DFT results

MoCl5 adsorbed on amorphous Al2O3 surface with an OH density of 7.2 nm⁻² (lateral cell area: 1.11 nm²) was studied in transition-state theory on rev-vdW-DF2//r2SCAN+rVV10 (remark: not checked against measurements; includes a rearrangement of the surface; one patch of a glass that a learned potential made; the reference surface relaxed to a lower form; the slab has a lower form), where its Arrhenius activation energy of molecular desorption (250 °C) equals 1.56 eV, its log10 of the rate constant of molecular desorption in s⁻¹ (150 °C) equals -0.9, its log10 of the rate constant of molecular desorption in s⁻¹ (250 °C) equals 2.7, its log10 of the rate constant of molecular desorption in s⁻¹ (350 °C) equals 5.1 and its log10 of the rate constant of molecular desorption in s⁻¹ (450 °C) equals 6.8. CH3CHNCH3* → CH3CNCH3* + H* on Ru(10-11) was studied in rev-vdW-DF2 (remark: not checked against measurements), where its reaction energy (each species adsorbed separately) equals -0.64 eV.